According to r²SCAN molecular dynamics, the recoil ejection of SiHCl2 from the surface of H-passivated Si(110) (initially one H per top-layer Si) with HCl added at a coverage of 1.6 nm⁻² (one run with SiHCl2 recoiling as a unit at an initial 4.212 eV along the outward normal, bound to the surface by 1 Si–Si bond, its Si starting 1.09 Å below the uppermost atom, 1.25 nm² supercell at 0 K) has a gain in potential energy (at 18.39 fs) of 0.51 eV, a gain in potential energy (at 40.39 fs) of 1.29 eV, a gain in potential energy (at 64.59 fs) of 2.21 eV, a gain in potential energy (at 97.59 fs) of 3.20 eV and a gain in potential energy (at 156.99 fs) of 3.41 eV. At the r²SCAN+rVV10 level, the band of the bend of OH bonded to Ga and In (the higher in wavenumber of 2 such; one mode per cell) at the reacting site before the step O-GaMe2* + H2O → O-GaMe(OH)* + CH4 (earlier: GaMe3 binds at O-H and loses Me as CH4) on amorphous InGaZnO4 with a surface OH density of 6.9 nm⁻² (A_cell = 1.2 nm²) (remark: such values missed their lab check in r2SCAN+rVV10; one small patch, and a learned potential made the glass) shows a harmonic wavenumber of 1031 cm-1 and a harmonic wavenumber with D in place of H of 761 cm-1. At the RPBE ΔSCF on r²SCAN+rVV10 geometries level, an O atom (bonded to C; O-C 1.14 Å; one of 3 alike) of intact adsorbed Mo(CO)6 on bare (111)-oriented palladium surface (at a coverage of 0.95/nm²) (remark: not checked against measurements; at best metastable, as a reacted form is lower; a charge-transfer final state, so the main line may lie higher) shows a core-level O 1s binding-energy shift (relative to O bonded to C in gaseous hexacarbonylmolybdenum, after adding the adsorbate-free surface's work function) of -2.16 eV. According to a mean-field microkinetic model on rev-vdW-DF2 (worse than guessing on published processes), thermal ALD of Ir on Ir(111) from Ir(Me-amd)(CO)2, then SiH4 (doses: 10 Pa for 2 s then 100 Pa for 10 s, with 5 s purges, Me-amd: N,N'-dimethylacetamidinate) (remark: this model missed its lab check; the model has no sink for the precursor's carbon, so any that stays limits growth; no growth of Ir, with solid Si favoured; that may be false, as this functional puts deposition too far uphill) has a net Ir growth per cycle (100 °C) of 0.019 atoms/nm². According to HSE06 on r²SCAN geometries, an O atom (bonded to 3 In and 1 Zn at 2.13 to 2.30 Å) in non-crystalline In-Zn oxide of metal composition In:Zn = 2:1 (pristine structure from quench run 3) (remark: such values missed their lab check; a learned potential made the glass) has a quadrupole coupling C_Q of ¹⁷O of 2.84 MHz. At the ωB97M-V//ωB97X-D3(BJ) level, the insertion channel of the gas-phase SiCl2 + SiH(CH3)3 reaction leading to CH3Si(CH3)2SiHCl2 (remark: this method missed its lab check on activation energies) shows an activation enthalpy at 298 K (from separated reactants, singlet path) of 54.9 kJ/mol. According to G0W0 from r²SCAN + r²SCAN relaxation energies, Bi at the Al position in ordered Sc0.125Al0.875N in Cm (ordered-alloy cell, site 2a, N coordination number 4, mean interatomic distance to these N atoms 1.91 Å) (remark: spin-orbit coupling matters here, and is left out; the host's gap may be too narrow; not converged with the cell's size; not checked against measurements) has a transition level above valence band (+2/+1) of 1.88 eV, a transition level above valence band (+1/0) of 2.46 eV, a transition level above valence band (0/-1) of 4.58 eV and a transition level above valence band (-1/-2) of 4.80 eV. According to optB88-vdW//rev-vdW-DF2, atomic H adsorbed on Al-terminated θ-CuAl2(001) precovered with 19.2 H per nm² (lateral cell area: 1.46 nm²) (remark: the same calculation in rev-vdW-DF2 missed its lab check on clean surfaces) has a formation energy (against H2(g)) of -0.16 eV and a change in adsorption energy from the clean surface (positive if weaker) of -0.02 eV.